A surface Ta atom (bonded to H and 5 N; 0.6 Å below the adsorbate-free surface's top heavy atom; one of 4 alike) beside reacted SiH4 (split into SiH2 (on N and Ta) and 2 × H (on Ta)) on bare cubic TaN(100), distorted (coverage 0.65 per nm²) was studied in RPBE ΔSCF on r²SCAN+rVV10 geometries (remark: its lab check passed, but had no case like this; the thin slab distorts; the surface is metastable, as it has a lower form; the slab is probably too thin, so it may be 0.4 eV off; other products may be lower), where its Ta 4f7/2 binding energy shift relative to the substrate peak equals -0.36 eV.